formula & symmetry & functional & volumetric mass density [g/cm3] & E$_{compound}$ − E$_{competing}$ phases [meV per atom] & expt. \\
\hline
O & C2/m, No. 12 & r²SCAN+D4 & 2.28 & 166 & O2 (γ, Pm-3n): density 1.34 g/cm³ (crystallographic) \\